DFT results

According to r2SCAN, CaNi2AsN in Cmcm has a n(N 2p) per atom summed over filled states of 4.5 and a centroid of the occupied N 2p PDOS (E_F = 0) of -3.90 eV.

At the r2SCAN level, La3V2N6 in I4/mmm shows a n(N 2p) per atom summed over filled states of 4.0 and a centroid of the occupied N 2p PDOS (E_F = 0) of -3.76 eV.

According to r²SCAN+rVV10, C3H7Br2NO2Pb in P21/c has a n(Pb 6p) per atom summed over filled states of 1.0, a band center ε_6p − E_VBM of occupied Pb states of -2.94 eV, a n(C 2p) per atom summed over filled states of 2.5, a band center ε_2p − E_VBM of occupied C states of -5.90 eV, a n(O 2p) per atom summed over filled states of 4.7 and a band center ε_2p − E_VBM of occupied O states of -4.05 eV.

At the r2SCAN level, LaMgReO6 in P312 shows a n(La 5d) per atom summed over filled states of 1.0, a band center ε_5d − E_VBM of occupied La states of -2.61 eV, a n(La 4f) per atom summed over filled states of 0.2, a band center ε_4f − E_VBM of occupied La states of -1.40 eV, a n(Re 5d) per atom summed over filled states of 3.7 and a band center ε_5d − E_VBM of occupied Re states of -4.73 eV.

At the r2SCAN level, Pd3Pt12Cu in P4/mmm shows a n(Pd 4d) per atom summed over filled states of 9.2, a centroid of the occupied Pd 4d PDOS (E_F = 0) of -2.84 eV, a n(Pt 5d) per atom summed over filled states of 8.9, a centroid of the occupied Pt 5d PDOS (E_F = 0) of -3.33 eV, a n(Cu 3d) per atom summed over filled states of 9.7 and a centroid of the occupied Cu 3d PDOS (E_F = 0) of -2.17 eV.

According to r2SCAN, Pd15ZnBi4 in P4/mmm has a n(Pd 4d) per atom summed over filled states of 9.4, a centroid of the occupied Pd 4d PDOS (E_F = 0) of -2.88 eV, a n(Zn 3d) per atom summed over filled states of 10, a centroid of the occupied Zn 3d PDOS (E_F = 0) of -7.09 eV, a n(Bi 6s) per atom summed over filled states of 1.7 and a centroid of the occupied Bi 6s PDOS (E_F = 0) of -11.52 eV.

At the r2SCAN level, LaRhH4 in Immm shows a n(H 1s) per atom summed over filled states of 1.1 and a band center ε_1s − E_VBM of occupied H states of -3.75 eV.

According to r2SCAN, Zr3PdIn4 in P4/mmm has a n(Zr 4d) per atom summed over filled states of 3.1, a centroid of the occupied Zr 4d PDOS (E_F = 0) of -1.58 eV, a n(Pd 4d) per atom summed over filled states of 9.4, a centroid of the occupied Pd 4d PDOS (E_F = 0) of -3.24 eV, a n(In 5s) per atom summed over filled states of 1.0 and a centroid of the occupied In 5s PDOS (E_F = 0) of -6.25 eV.